According to HSE06, the (010) surface of IrSiTe (P21/c) (9.4 Å film) has an average nearest-neighbour interatomic distance of 2.398 Å, an extent of the slab's atomic coordinates along the surface normal of 7.944 Å and a minimum interatomic distance of 2.258 Å. At the HSE06 level, BaCdBiF (100) (#129) (9.3 Å film) shows an average nearest-neighbour interatomic distance of 2.736 Å, an extent of the slab's atomic coordinates along the surface normal of 7.434 Å and a minimum interatomic distance of 2.494 Å. At the r2SCAN level, RhAs (100) (#62) (8.4 Å film) shows an average nearest-neighbour interatomic distance of 2.418 Å, an extent of the slab's atomic coordinates along the surface normal of 7.799 Å and a minimum interatomic distance of 2.381 Å. At the PBEsol level, a film, in (010) orientation, of TlF (about 9 Å thick, with Cs for the outermost Tl) shows an average nearest-neighbour interatomic distance of 2.575 Å, a thickness excluding van der Waals radii of 7.089 Å and a distance from a substituted site to the nearest host atom in the film of 2.754 Å. According to r2SCAN, the (10-10) surface of AuAg2In (P-3m1) (13.1 Å film) has an average nearest-neighbour interatomic distance of 2.850 Å, an extent of the slab's atomic coordinates along the surface normal of 11.51 Å and a minimum interatomic distance of 2.823 Å. At the HSE06 level, the (010) surface of MgInBr3 (Pnma) (7.8 Å film) shows an average nearest-neighbour interatomic distance of 2.618 Å, an extent of the slab's atomic coordinates along the surface normal of 7.941 Å and a minimum interatomic distance of 2.440 Å. At the r2SCAN level, the (100) surface of AgCuAl2S4 (I-42m) (13.3 Å film) shows an average nearest-neighbour interatomic distance of 2.258 Å, an extent of the slab's atomic coordinates along the surface normal of 13.67 Å and a minimum interatomic distance of 2.077 Å. At the r2SCAN level, the (10-10) surface of RbTlI2 (R-3m) (8.7 Å film) shows an average nearest-neighbour interatomic distance of 3.351 Å, an extent of the slab's atomic coordinates along the surface normal of 7.947 Å and a minimum interatomic distance of 3.173 Å. At the HSE06+D3 level, a 2D slab of HgGaTeI (#156) (2 layers) shows an average nearest-neighbour interatomic distance of 2.667 Å, a thickness excluding van der Waals radii of 14.66 Å and an average spacing between adjacent layers of 9.161 Å. According to HSE06, Zn3SSe2 (010) (#9) (17.6 Å film) has an average nearest-neighbour interatomic distance of 2.367 Å, an extent of the slab's atomic coordinates along the surface normal of 16.23 Å and a minimum interatomic distance of 2.272 Å. At the r2SCAN level, BaTiNiAs2 (100) (#119) (10.0 Å film) shows an average nearest-neighbour interatomic distance of 2.595 Å, an extent of the slab's atomic coordinates along the surface normal of 8.303 Å and a minimum interatomic distance of 2.328 Å. At the r2SCAN level, the (001) surface of TiPSe (Immm) (12.0 Å film) shows an average nearest-neighbour interatomic distance of 2.522 Å, an extent of the slab's atomic coordinates along the surface normal of 11.23 Å and a minimum interatomic distance of 2.331 Å. According to r2SCAN, RuCuO4 (001) (#14) (10.3 Å film) has an average nearest-neighbour interatomic distance of 1.838 Å, an extent of the slab's atomic coordinates along the surface normal of 9.542 Å and a minimum interatomic distance of 1.764 Å. At the PBEsol level, a film, in (100) orientation, of Zr2Nb (about 8 Å thick, with Ta for the outermost Nb) shows an average nearest-neighbour interatomic distance of 2.867 Å, a thickness excluding van der Waals radii of 6.539 Å and a distance from a substituted site to the nearest host atom in the film of 2.632 Å. At the r2SCAN level, In5NP4 (11-20) (#160) (6.1 Å film) shows an average nearest-neighbour interatomic distance of 2.405 Å, an extent of the slab's atomic coordinates along the surface normal of 4.686 Å and a minimum interatomic distance of 2.076 Å. At the HSE06 level, the (010) surface of BaSrCrO4 (P21/m) (11.5 Å film) shows an average nearest-neighbour interatomic distance of 1.973 Å, an extent of the slab's atomic coordinates along the surface normal of 10.92 Å and a minimum interatomic distance of 1.729 Å. At the r2SCAN level, RbAgInCl6 (100) (#5) (3.5 Å film) shows an average nearest-neighbour interatomic distance of 2.464 Å, an extent of the slab's atomic coordinates along the surface normal of 2.682 Å and a minimum interatomic distance of 2.360 Å. At the r2SCAN level, Zr5In (100) (#65) (6.6 Å film) shows an average nearest-neighbour interatomic distance of 3.058 Å, an extent of the slab's atomic coordinates along the surface normal of 4.488 Å and a minimum interatomic distance of 3.028 Å. According to r2SCAN, MoRh3Zn2 (110) (#123) (4.0 Å film) has an average nearest-neighbour interatomic distance of 2.550 Å, an extent of the slab's atomic coordinates along the surface normal of 2.336 Å and a minimum interatomic distance of 2.508 Å. At the rVV10 level, a sheet of NpSe3 (P21/m) (1 layer) shows an average nearest-neighbour interatomic distance of 2.658 Å, a thickness excluding van der Waals radii of 6.353 Å, a length of lattice vector a of 4.111 Å and a unit cell dimension b of 5.720 Å. At the r2SCAN level, the (100) surface of Nb2TiMoC4 (I-4m2) (6.6 Å film) shows an average nearest-neighbour interatomic distance of 2.123 Å, an extent of the slab's atomic coordinates along the surface normal of 4.619 Å and a minimum interatomic distance of 2.011 Å. At the r2SCAN level, Sc4PdNi2Zn (10-10) (#166) (3.9 Å film) shows an average nearest-neighbour interatomic distance of 2.545 Å, an extent of the slab's atomic coordinates along the surface normal of 3.175 Å and a minimum interatomic distance of 2.326 Å. At the PBEsol level, Mg4Au3As (10-10) (#166) (6.7 Å film) shows an average nearest-neighbour interatomic distance of 2.720 Å, an extent of the slab's atomic coordinates along the surface normal of 5.667 Å and a minimum interatomic distance of 2.652 Å. According to PBEsol, Ni2Sn3 (0001) (#167) (10.9 Å film) has an average nearest-neighbour interatomic distance of 2.489 Å, an extent of the slab's atomic coordinates along the surface normal of 10.20 Å and a minimum interatomic distance of 2.346 Å.